[HISS] alpha-Al2O3, C incorporated on the Al sublattice next to an O monovacancy, spin-polarized, total moment 2 μB at charge state -1 and 1 μB at charge state -2 (remark: the same atoms are lower as another defect; it has rearranged away from the named sites; this method missed its lab check): trap level E_t − E_v (-/2-) = 5.30 eV, trap depth E_c − E_t (-/2-) = 4.14 eV
[r2SCAN+rVV10 with HSE06 band edges + a polaron self-interaction correction] MgZnSe2 (P-4m2), interstitial F, an ordered alloy (remark: a lower state may be missing; a charge may not be stable; the host's gap may be too narrow): trap level E_t − E_v (0/-) = 0.78 eV, trap depth E_c − E_t (0/-) = 2.16 eV
[DD-RSH-CAM + a hydrogenic model with r2SCAN's band mass] ordered Ga0.25Al0.75P (P-43m, No. 215), interstitial K, ordered alloy (remark: a lower state may be missing; this method missed its lab check): trap level E_t − E_v (+/0) = 2.31 eV, trap depth E_c − E_t (+/0) = 0.15 eV
[r2SCAN with HSE06 band edges] O6Pb2TiZr (R3m, No. 160), vanadium incorporated on the Pb sublattice, at the 3a Wyckoff position with 9 O nearest neighbours, average distance 2.77 Å (remark: less sure for a partly filled d or f shell; the host's gap is unsure; this method missed its lab check): trap level E_t − E_v (3+/+) = 1.98 eV, trap depth E_c − E_t (3+/+) = 1.90 eV, trap level E_t − E_v (+/0) = 2.48 eV, trap depth E_c − E_t (+/0) = 1.40 eV
[HSE06] GaN, F incorporated on the N sublattice next to a Ga monovacancy, lowest-energy structure taken separately for each charge (remark: the spin is unsure; not checked against measurements): trap level E_t − E_v (+/0) = 1.12 eV, pressure derivative of the (+1/0) level position above the valence-band maximum = -6 meV/GPa, shift per unit pressure of the (+1/0) trap depth measured from the conduction band edge, E_C − E_T = 44 meV/GPa
[G0W0@r2SCAN + r2SCAN relaxation energies] wurtzite BeO (P63mc, No. 186), Pb incorporated on the Be sublattice (remark: spin-orbit coupling matters here, and is left out; the host's gap may be too narrow; not converged with the cell's size; not checked against measurements): trap level E_t − E_v (+/0) = 4.42 eV, trap level E_t − E_v (0/-) = 8.87 eV, trap level E_t − E_v (-/2-) = 9.09 eV
[DD-r2SCAN] ordered Hf0.5Zr0.5O2 (Pc, No. 7), N incorporated on the O sublattice, Hf2Zr2-coordinated O site (⟨d⟩ 2.19 Å), then after e⁻ capture a Hf2Zr2-coordinated O site (⟨d⟩ 2.19 Å), net magnetization 0 μB at charge +5, 1 μB at charge +4, charge +4 in a metastable form (remark: it has rearranged away from the named sites; one charge is never the lowest (negative U); an unsure charge correction; a lower structure may be missing): trap level E_t − E_v (5+/4+) = 4.22 eV, trap depth E_c − E_t (5+/4+) = 2.11 eV
[HISS] hexagonal La2O3 (P-3m1), Bi on La's site, net spin 1 μB at charge -1 and 0 μB at charge -2 (remark: one charge is never the lowest (negative U); the same atoms are lower as another defect; this method missed its lab check): trap level E_t − E_v (-/2-) = 4.25 eV, trap depth E_c − E_t (-/2-) = 1.64 eV